First-principles data

compound, system, method, remark, lower end of the Cu–Cu bond-length range [Å], longest Cu-Cu bond distance [Å], Cu–Cl bond length to the adsorbate [Å]
adsorbate-free Cu (111) facet, "surface Cu atom (bonded to 9 Cu, and to Cl of the adsorbate; level with the adsorbate-free surface's top heavy atom; one of 3 alike) beside reacted SiHCl3 (split into Cl2HSi (on Cu) and Cl (on Cu)), coverage 1.14 × 10¹⁴ cm⁻²", r2SCAN+rVV10, other products may be lower, 2.50, 2.58, 2.39